Computed values

* amorphous HfO2 with 6.7 OH per nm², FC6H4NH2 adsorbed, 1.19 nm² cell: r2SCAN+rVV10 (remark: one patch of a glass that a learned potential made) minimum interatomic distance between N of the adsorbed molecule and Hf of the substrate surface 2.46 Å, minimum interatomic distance between H of the adsorbed molecule and O of the substrate surface 1.94 Å, adsorbate net charge from Bader analysis 0.04 e